According to MACE-MPA-0 (machine-learned potential), orthorhombic WSeO₆ in Pmma, orthorhombic (remark: doubtful: it relaxed to a cell whose proportions differ from the given one's by over 8%) has an atomic volume of 14.1 A^3/atom.
According to GLLB-SC, tetragonal scandium gallium nitride (ScGaN₂) in P4̄m2, tetragonal (under uniaxial strain of +1.5% in the [100] direction) has a hole conductivity effective mass (directional harmonic mean) of 1.590 m_0.
At the GGA-PBEsol level, rhombohedral ZnCdC₂O₆ in R3̄, rhombohedral shows an electron band mass of 0.71 m_0.
At the r²SCAN level, orthorhombic strontium hafnium titanium oxide (Sr₂HfTiO₆) in Pmm2, orthorhombic (-1.5% equibiaxial strain in (010)) shows a longest Ti–X distance (X = first-shell neighbor) of 2.110 Å and an ε⊥ (normal to the (010) plane) of 0.835 %.